Calculated properties

## Zn$_{2}$PS$_{4}$ (I$\bar{4}$2m, No. 121)
HSE06 results
electronic density of states near the Fermi level (within about 0.2 eV): 0.415 states/eV per atom

## RuCuCaGe$_{2}$ (I$\bar{4}$m2, No. 119)
r²SCAN results
lowest optical-branch frequency at the BZ center (negative for an imaginary mode): 120.7 cm⁻¹